Computed values

Nb at the Σ11 (113)[1-10] symmetric tilt grain boundary in fcc Rh, substituting for Rh 1.3 Å from the boundary plane, one solute atom per 0.84 nm²
functional: DFT-r2SCAN
remark: this method missed its lab check
segregation energy ΔE_seg from a bulk Rh substitutional site (negative if bound): -0.05 eV